Simulation summary

When SrCa2SnTe4 in P2/m is calculated with GW (G0W0 from r2SCAN), the theoretical band gap is 2.65 eV.
When CeMgPa2O8 in I-4m2 is calculated with r2SCAN meta-GGA, the hole mass (in the ab plane) is 1.7 m_e and the hole mass (along c) is 2.5 m_e.
We ran r2SCAN+rVV10 on ScGe3Te6 in P2_1/m and found that its plasma frequency is 1.61 eV, its rms Fermi velocity is 4.35 ×10⁵ m/s, its resistivity times mean free path is 86.1 ×10⁻¹⁶ Ω m², its lowest plasma frequency is 0.54 eV, its highest plasma frequency is 2.60 eV and its resistivity times mean free path along best axis is 34.1 ×10⁻¹⁶ Ω m².
We ran r2SCAN shifted to the HSE06 gap on Ce3NpO8 in R-3m and found that its refractive index at 589 nm (across c) is 2.61 and its refractive index at 589 nm (along c) is 3.31.
We ran HSE06 hybrid DFT on Tl2CdBr2F2 in I4/mmm and found that its theoretical band gap is 2.96 eV.
We ran r2SCAN meta-GGA on Y4MgRuCu2 in R-3m and found that its wavelength (dip in reflectance) is 400 nm and its reflectance (dip in reflectance) is 42 %.
When Ba2MgB2S6 in C2/m is calculated with r2SCAN meta-GGA, the nearest neighbours (B–S) is 1.81 Å, the nearest neighbours (Mg–S) is 2.57 Å and the nearest neighbours (Ba–S) is 3.25 Å.
When Li2CN2 in I4/mmm is calculated with r2SCAN meta-GGA, the electron density of states mass is 0.91 m_e, the effective density of conduction states at 300 K is 2.2e+19 per cm³, the distance to the next conduction band is 1.72 eV, the hole mass is 1.3 m_e, the hole density of states mass is 2.8 m_e and the effective density of valence states at 300 K is 1.2e+20 per cm³.
When CaCl2-type CaBr2 in Pnnm is calculated with r2SCAN+rVV10, the hole mass (along b) is 2.0 m_e, the hole mass (along a) is 2.2 m_e and the hole mass (along c) is 2.9 m_e.
We ran r2SCAN meta-GGA on Ho4N2S3 in C2/m and found that its nearest neighbours (Ho–N) is 2.13 Å and its nearest neighbours (Ho–S) is 2.70 Å.
When GdPdSb2 in P4/nmm is calculated with r2SCAN meta-GGA, the states at the Fermi level per eV per atom of its element (Gd 5d) is 0.54, the states at the Fermi level per eV per atom of its element (Gd 4f) is 0.067, the states at the Fermi level per eV per atom of its element (Pd 4d) is 0.41, the states at the Fermi level per eV per atom of its element (Sb 5s) is 0.029 and the states at the Fermi level per eV per atom of its element (Sb 5p) is 0.49.
When YSc2Mg in I4/mmm is calculated with r2SCAN meta-GGA, the nearest neighbours (Y–Mg) is 3.26 Å and the nearest neighbours (Sc–Sc) is 3.27 Å.
We ran HSE06 hybrid DFT on Li3AuO2 in P42/mnm and found that its theoretical least direct gap is 3.78 eV, its theoretical band gap with spin-orbit coupling is 3.57 eV and its theoretical least direct gap with spin-orbit coupling is 3.57 eV.
When Zr5Pb3P in P6_3/mcm is calculated with r2SCAN meta-GGA, the mean interband ε2 from 800 to 2500 nm is 27.
We ran r2SCAN meta-GGA on Ca8Cu3In4N5 in Immm and found that its states at the Fermi level per eV per atom of its element (Ca 3d) is 0.077, its states at the Fermi level per eV per atom of its element (Cu 3d) is 0.022, its states at the Fermi level per eV per atom of its element (In 5s) is 0.020, its states at the Fermi level per eV per atom of its element (In 5p) is 0.32 and its states at the Fermi level per eV per atom of its element (N 2p) is 0.031.
When Mg2NiIrGe2 in Ibam is calculated with r2SCAN meta-GGA, the mean Bader basin volume (Mg) is 6.3 Å³, the mean Bader basin volume (Ni) is 13.9 Å³, the mean Bader basin volume (Ir) is 22.0 Å³ and the mean Bader basin volume (Ge) is 24.9 Å³.